[r2SCAN on HSE06 geometries] m-HfO2, tin incorporated on the hafnium sublattice complexed with the oxygen self-interstitial (Sn_Hf–O_i), charge +1, spin 1/2, about C1 symmetry, nucleus: O with 1 Sn at 2.03 Å, 2 Hf at 2.08 to 2.13 Å and 1 O at 2.32 Å, 2.32 Å from the atom with the most spin (remark: in a test radical the isotropic part was over 25% off the all-electron value): ¹⁷O hyperfine coupling (A_xx + A_yy + A_zz)/3 = -17.5 MHz, anisotropic ¹⁷O hyperfine coupling constant b (A∥ = a + 2b) = -14.2 MHz
[r2SCAN on HSE06 geometries] α-Al2O3, iridium interstitial (Ir_i), charge -2, spin 1/2, about C1 symmetry, nucleus: O with 4 Al at 1.81 to 2.14 Å, 4.48 Å from the atom with the most spin (remark: a lower, rearranged state exists; in a test radical the isotropic part was over 25% off the all-electron value): ¹⁷O hyperfine coupling (A_xx + A_yy + A_zz)/3 = -11.9 MHz, anisotropic ¹⁷O hyperfine coupling constant b (A∥ = a + 2b) = -2.50 MHz
[PBEsol on HSE06 geometries] ordered Hf0.5Zr0.5O2 (Pc), fluorine incorporated on the oxygen sublattice complexed with tungsten incorporated on the hafnium sublattice (F_O–W_Hf), polar orthorhombic phase, Hf and Zr in alternate (001) planes, charge +1, spin 1, on the O site with 2 Hf and 1 Zr at a mean 2.11 Å, about C1 symmetry, nucleus: O with 1 W at 2.06 Å, 1 Hf at 2.15 Å and 2 Zr at 2.18 to 2.29 Å, 2.06 Å from the atom with the most spin: ¹⁷O hyperfine coupling (A_xx + A_yy + A_zz)/3 = 1.13 MHz, anisotropic ¹⁷O hyperfine coupling constant b (A∥ = a + 2b) = -2.66 MHz, ¹⁷O quadrupole coupling constant = -1.71 MHz, atomic spin population (Voronoi partitioning) = 0.064 electrons
[DD-PBE0 on HSE06 geometries] monoclinic ZrO2 (P21/c), ruthenium incorporated on the zirconium sublattice (Ru_Zr), charge +2, spin 1, about C1 symmetry, nucleus: O with 1 Ru at 2.01 Å and 3 Zr at 2.21 to 2.34 Å, 2.01 Å from the atom with the most spin (remark: the ground state is unsure): ¹⁷O hyperfine coupling (A_xx + A_yy + A_zz)/3 = -2.72 MHz, anisotropic ¹⁷O hyperfine coupling constant b (A∥ = a + 2b) = 4.53 MHz, ¹⁷O quadrupole coupling constant = -6.73 MHz, atomic spin population (Voronoi partitioning) = 0.051 electrons
[HSE06] beta-Ga2O3 (C2/m), beryllium incorporated on the gallium sublattice complexed with zirconium incorporated on the gallium sublattice (Be_Ga–Zr_Ga), charge +1, spin 1/2, on the Ga site with 4 O at a mean 1.84 Å and the Ga site with 6 O at a mean 2.00 Å, about C1 symmetry, nucleus: O with 1 Be at 1.61 Å and 2 Ga at 1.83 to 1.95 Å, 2.67 Å from the atom with the most spin: ¹⁷O hyperfine coupling (A_xx + A_yy + A_zz)/3 = -2.66 MHz, anisotropic ¹⁷O hyperfine coupling constant b (A∥ = a + 2b) = -3.92 MHz, ¹⁷O quadrupole coupling constant = 5.52 MHz, EFG asymmetry parameter η = 0.43, atomic spin population (Voronoi partitioning) = 0.020 electrons, PAW-sphere s spin population of the atom = 0.001 electrons
[PBEsol on HSE06 geometries] MgO, gallium incorporated on the magnesium sublattice complexed with gallium incorporated on the magnesium sublattice (Ga_Mg–Ga_Mg), charge -1, spin 1/2, about C2h symmetry, nucleus: O with 4 Mg at 1.90 to 2.12 Å and 1 Ga at 2.13 Å, 2.13 Å from the atom with the most spin, mean of 2 alike (remark: this charge is never the stable one): ¹⁷O hyperfine coupling (A_xx + A_yy + A_zz)/3 = 3.19 MHz, anisotropic ¹⁷O hyperfine coupling constant b (A∥ = a + 2b) = -8.66 MHz, ¹⁷O quadrupole coupling constant = 2.29 MHz, atomic spin population (Voronoi partitioning) = 0.048 electrons
[PBEsol on HSE06 geometries] cubic Y2O3 (Ia-3), calcium incorporated on the yttrium sublattice complexed with an oxygen vacancy (Ca_Y–V_O), charge 0, spin 1/2, on the Y site with 6 O at a mean 2.28 Å, about C1 symmetry, nucleus: O with 4 Y at 2.23 to 2.30 Å, 2.23 Å from the atom with the most spin: ¹⁷O hyperfine coupling (A_xx + A_yy + A_zz)/3 = -8.86 MHz, anisotropic ¹⁷O hyperfine coupling constant b (A∥ = a + 2b) = -1.66 MHz, ¹⁷O quadrupole coupling constant = -0.77 MHz, atomic spin population (Voronoi partitioning) = 0.012 electrons
[r2SCAN on HSE06 geometries] HfSiO4 (I41/amd), Ti on Hf's site next to a vacancy of O, charge -1, spin 1/2, about Cs symmetry, nucleus: O with 1 Si at 1.62 Å, 1 Hf at 2.09 Å and 1 Ti at 2.24 Å, 2.24 Å from the atom with the most spin, mean of 2 alike (remark: in a test radical the isotropic part was over 25% off the all-electron value): ¹⁷O hyperfine coupling (A_xx + A_yy + A_zz)/3 = 1.61 MHz, anisotropic ¹⁷O hyperfine coupling constant b (A∥ = a + 2b) = -0.89 MHz
[HSE06] alpha-quartz SiO2, iridium incorporated on the silicon sublattice (Ir_Si), charge -1, spin 1, about C2 symmetry, nucleus: O with 2 Si at 1.59 to 1.61 Å, 4.35 Å from the atom with the most spin, mean of 2 alike: ¹⁷O hyperfine coupling (A_xx + A_yy + A_zz)/3 = -0.59 MHz, anisotropic ¹⁷O hyperfine coupling constant b (A∥ = a + 2b) = -0.17 MHz, ¹⁷O quadrupole coupling constant = -5.28 MHz, EFG asymmetry parameter η = 0.19, atomic spin population (Voronoi partitioning) = 0.002 electrons, local p-channel spin population (PAW-sphere projection) = 0.001 electrons
[r2SCAN on HSE06 geometries] ZrSiO4 (I41/amd), aluminum incorporated on the silicon sublattice complexed with the hydrogen interstitial (Al_Si–H_i), charge -1, spin 1/2, about C1 symmetry, nucleus: O with 1 Si at 1.60 Å and 2 Zr at 2.19 to 2.20 Å, 2.19 Å from the atom with the most spin (remark: this charge is never the stable one; in a test radical the isotropic part was over 25% off the all-electron value): ¹⁷O hyperfine coupling (A_xx + A_yy + A_zz)/3 = 1.16 MHz, anisotropic ¹⁷O hyperfine coupling constant b (A∥ = a + 2b) = -1.23 MHz